## Pd2NiAgO6 [Cmmm, orthorhombic]
r²SCAN results
magnetic moment: 0.0 μB per atom

## Ba2Pt4Ge5 [Cmcm]
r²SCAN results
magnetic moment: 0.0 μB per atom

## Al2ZnMo [I4/mmm, tetragonal]
r²SCAN results
magnetic moment: 0.0 μB per atom

## SrHCl [P4/nmm, tetragonal]
r²SCAN results
magnetic moment: 0.0 μB per atom